Calculated properties

We ran DFT-HSE06 on P on Si's site next to a vacancy of Si in 3C-SiC [F-43m] (3C polytype, charge 0, spin 3/2, about Cs symmetry, nucleus: Si with 4 C at 1.84 to 1.90 Å, 1.84 Å from the atom with the most spin, mean of 2 alike) (remark: the isotropic part lacks core polarization) and found that its isotropic hyperfine constant a(²⁹Si) is 10.0 MHz and its anisotropic ²⁹Si hyperfine constant b (A∥ = a + 2b) is 0.18 MHz.

When the fluorine–tellurium complex (F_i–Te_Si) in elemental silicon (Si) (charge 0, spin 1/2, about C3v symmetry, nucleus: Si with 4 Si at 2.36 Å, 4.49 Å from the atom with the most spin, mean of 3 alike) is calculated with DFT-HSE06 (remark: the cell is far too small for this state; sensitive to the k-mesh; the isotropic part lacks core polarization), the isotropic hyperfine constant a(²⁹Si) is -24.1 MHz and the anisotropic ²⁹Si hyperfine constant b (A∥ = a + 2b) is -0.03 MHz.

When Ge on Si's site next to S on O's site in alpha-quartz SiO2 [P3221] (charge -1, spin 1/2, about C1 symmetry, nucleus: Si with 4 O at 1.58 to 1.63 Å, 3.22 Å from the atom with the most spin) is calculated with PBEsol on HSE06 geometries (remark: a lower, rearranged state exists; the isotropic part lacks core polarization), the isotropic hyperfine constant a(²⁹Si) is -21.1 MHz and the anisotropic ²⁹Si hyperfine constant b (A∥ = a + 2b) is -0.91 MHz.

When La on Hf's site next to interstitial H in HfSiO4 [I41/amd] (charge +2, spin 1, about C1 symmetry, nucleus: Si with 4 O at 1.60 to 1.65 Å, 1.65 Å from the atom with the most spin) is calculated with PBEsol on HSE06 geometries (remark: the defect's images may have set the spin's place; the isotropic part lacks core polarization), the isotropic hyperfine constant a(²⁹Si) is 9.61 MHz and the anisotropic ²⁹Si hyperfine constant b (A∥ = a + 2b) is -0.37 MHz.